Crystal  Space group  Case  Method  Remark  Surface energy σ [J/m²]
Ti4GaGeN2  P-6m2  (11-20) surface, 4.5 Å film  HSE06 hybrid DFT  doubtful: it includes the strain energy of another functional's geometry  2.10